{"compound": "CuSn3O4", "space_group": "P4mm, tetragonal", "system": "indium at the copper position (In_Cu), substituted fraction x = 1/4", "method": "rVV10", "ΔE_sub [eV]": -1.2}